amorphous GaZnO_x (Ga/Zn = 2/1), O atom (bonded to 2 Ga and 1 Zn; 3.07 Å from the defect) at an O vacancy (charge 0; the missing O was bonded to 2 Ga and 1 Zn; nearest metals Ga at 1.5 Å, Ga at 1.6 Å, Zn at 2.4 Å, Zn at 3.1 Å and Ga at 3.2 Å) by DFT (r2SCAN) (remark: such values missed their lab check; a learned potential made the glass) -> quadrupole coupling C_Q of ¹⁷O 6.01 MHz, field-gradient asymmetry η 0.42
missing O atom with H added, near the boundary of amorphous Al2O3 on amorphous SiO2, 2.6 Å from interface 1 on the amorphous Al2O3 side by hybrid DFT (HSE06) (remark: one site in one model; a metastable level; the glass itself may hold the carrier; the passivant doesn't stay bonded at the defect; includes a wider rearrangement of the stack; its depth differs with its charge; this method missed its lab check) -> transition level above valence band of amorphous Al2O3 (+3/+2) 4.60 eV
tellurantimony (Sb2Te3), Ni interstitial (Ni_i) by r2SCAN+rVV10 with HSE06 band edges (remark: a lower state may be missing; a further charge may be stable; this method missed its lab check) -> only stable charge 0.00 e
(100) surface of TiN, initially bare, where 8.4 N per nm² are each replaced by 2 O, recoil ejection of O from the surface, O atom 0.21 Å below the topmost atom, with 3 O-Ti bonds to the surface, recoil along the outward surface normal, 0.71 nm² cell, 0 K by DFT (r2SCAN) -> mean length of its O-Ti bonds to the surface (before the kick) 2.00 Å, Bader charge of the kicked O (before the kick) -1.23 e, mean Bader charge of the Ti bonded to it (before the kick) 1.95 e
amorphous GaZnO_x (Ga/Zn = 1/2), Zn atom (with a share of the trapped electrons; neighbours O at 1.95, 1.96 and 2.07 Å; nearest metal Zn at 2.45 Å; 1.98 Å from the defect) at an O vacancy holding one H (charge -1; as H on metal; the missing O was bonded to 1 Ga and 3 Zn; nearest metals Zn at 1.7 Å, Ga at 1.9 Å, Zn at 1.9 Å, Zn at 2.0 Å and Zn at 3.5 Å) by r2SCAN ΔSCF (remark: not checked against measurements; a learned potential made the glass; it may ionize in a larger cell; metals trap two of the electrons, and in HSE06 such forms are almost never as stable as charge +1; without the cell's charged background, about 0.2 eV higher per unit of positive charge) -> core-level Zn 2p binding-energy shift (relative to its element's mean in the defect-free film) -0.46 eV
amorphous InZnO_x (In/Zn = 5/1), In atom (bonded to 5 O; 3.39 Å from the defect) at an O vacancy holding one H (charge +1; as H on metal; the missing O was bonded to 3 In; nearest metals In at 2.0 Å, In at 2.3 Å, In at 2.3 Å, Zn at 3.0 Å and In at 3.4 Å) by HSE06 on r2SCAN geometries (remark: such values missed their lab check, which had only other elements; a learned potential made the glass) -> quadrupole coupling C_Q of ¹¹⁵In -137 MHz
bare Au(111), reaction N2H4 → NHNH2* + H* (dissociative adsorption), 1.16 nm² cell by transition-state theory on r2SCAN+rVV10 (remark: this method missed its lab check on barriers) -> log10 of the rate of crossing the barrier in s⁻¹ (from the gas at 1 Torr, per free site, 200 °C) -4.4, log10 of the rate of crossing the barrier in s⁻¹ (from the gas at 1 Torr, per free site, 300 °C) -3.1, log10 of the rate of crossing the barrier in s⁻¹ (from the gas at 1 Torr, per free site, 400 °C) -2.1, log10 of the rate constant of crossing the barrier in s⁻¹ (from the adsorbed state, 100 °C) -6.6, log10 of the rate constant of crossing the barrier in s⁻¹ (from the adsorbed state, 200 °C) -2.4, log10 of the rate constant of crossing the barrier in s⁻¹ (from the adsorbed state, 300 °C) 0.4
amorphous In-Ga oxide (In:Ga = 1:5), Ga atom (bonded to 4 O; 2.98 Å from the defect) at interstitial H (charge -1; as a hydroxyl; nearest metals Ga at 2.4 Å, Ga at 2.5 Å, In at 2.6 Å, Ga at 3.0 Å and Ga at 3.1 Å) by HSE06 on r2SCAN geometries (remark: such values missed their lab check; a learned potential made the glass; metals trap two of the electrons, and in HSE06 such forms are almost never as stable as charge +1) -> quadrupole coupling C_Q of ⁷¹Ga -13.2 MHz
a-In–Ga–Zn–O with cation ratio In:Ga:Zn = 2:3:1, O atom (bonded to 1 In, 2 Ga and 1 Zn; 3.93 Å from the defect) at interstitial H (charge -1; as a hydroxyl; nearest metals Ga at 2.3 Å, Ga at 2.4 Å, In at 2.7 Å, In at 2.8 Å and In at 3.0 Å) by HSE06 on r2SCAN geometries (remark: such values missed their lab check; a learned potential made the glass; metals trap two of the electrons, and in HSE06 such forms are almost never as stable as charge +1; includes a lasting rearrangement of the glass) -> quadrupole coupling C_Q of ¹⁷O 2.15 MHz
β-Si3N4(0001) with surface densities of 6.0 nm⁻² for NH2 and 6.0 nm⁻² for NH, band of the antisymmetric Si-N stretch of NH2 bonded to two Si (one mode per cell) at the reacting site before the step N-MoF5* + N2H4 → N-MoF4(NHNH2)* + HF (earlier: MoF6 binds at N-H and loses F as HF; one surface proton had also moved), computational cell 1.5 nm² in area by rev-vdW-DF2 -> mean length of the stretching bonds 1.832 Å
amorphous In-Ga-Zn oxide (In:Ga:Zn = 1:4:1), O atom (bonded to 3 Ga and 1 Zn at 1.89 to 2.19 Å), defect-free, quenched sample 3 by r2SCAN with semicore states (remark: such values missed their lab check; a learned potential made the glass) -> quadrupole coupling C_Q of ¹⁷O 2.64 MHz
Nb2O5 (amorphous), reaction Nb-O + H2S → Nb-SH + H-O of one molecule with one Nb-O bond, mean value for 3 representative bonds by PBE0-D3(BJ) on r2SCAN+rVV10 geometries (remark: the same calculation in r2SCAN+rVV10 missed its lab check on reaction energies; a learned potential made the glass; the search is unsure in glasses with a metal; many such bonds gave no path; at some sites the attacked bond doesn't fully break) -> reaction energy (from the free gas and the empty glass, negative if favourable) 0.60 eV